Calculated properties

Q: What does hybrid DFT (HSE06) give for Al4PBiSb2 (P-4m2)?
A: The calculated bandgap energy is 1.08 eV.